{"formula": "(10-10) Ca2H3Br surface", "sg": "P-3m1, #164", "case": "10.0-Å-thick slab", "xc": "SCAN", "computed energy band gap [eV]": 2.40}